Computed values

a bilayer of α-In2Se3 (fourfold side up) on α-In2Se3 (fourfold side down) midway between AbBcA BaCcB and AbBcA CbAaC stacking, sites lettered from the bottom, anions in capitals; rev-vdW-DF2 in Quantum ESPRESSO on VASP's geometries (remark: not checked against measurements; a layer's own planes slip at some shifts, so it may keep its form only by symmetry; sensitive to the choice of valence shells); total energy relative to the AbBcA BaCcB stacking 20.96 meV per unit cell
bilayer of α-In2Se3-type Ga2Se3 (fourfold side up) on α-In2Se3-type Ga2Se3 (fourfold side down) in AbBcA AcBbA stacking, atomic planes listed from the bottom, A/B/C for anions and a/b/c for cations; DFT-LDA (remark: not checked against measurements); total energy relative to the AbBcA BaCcB stacking 76.25 meV per unit cell; distance from the top atomic plane of the lower layer to the bottom atomic plane of the upper layer 3.790 Å
a bilayer of α-In2Se3-type Ga2S3 (fourfold side up) on α-In2Se3-type Ga2S3 (fourfold side down) in AbBcA AcBbA stacking, sites lettered from the bottom, anions in capitals; r2SCAN+rVV10 (remark: not checked against measurements); total energy relative to the AbBcA BaCcB stacking 71.33 meV per unit cell; distance from the top atomic plane of the lower layer to the bottom atomic plane of the upper layer 3.798 Å
bilayer of α-In2Se3-type In2S3 (fourfold side up) on α-In2Se3-type In2S3 (fourfold side down) in AbBcA AcBbA stacking, atomic planes listed from the bottom, A/B/C for anions and a/b/c for cations; optB86b-vdW (remark: not checked against measurements; a layer's own planes slip at some shifts, so it may keep its form only by symmetry; sensitive to the choice of valence shells); total energy relative to the AbBcA BaCcB stacking 100.79 meV per unit cell; distance from the top atomic plane of the lower layer to the bottom atomic plane of the upper layer 3.687 Å